According to harmonic transition-state theory on RPBE//rev-vdW-DF2, the reaction H2* + Cl* → HCl* + H* on Al-terminated Al3Ta(110) precovered with 8.6 Cl per nm² (1.4 nm² cell) (remark: the surface itself rearranges; the layer rearranges into a lower form than its reference; the layer has a lower arrangement that the search missed; may include a further rebuilding of the surface) has a log10 of the backward rate constant in s⁻¹ (300 °C, per site at unit coverages) of -6.9.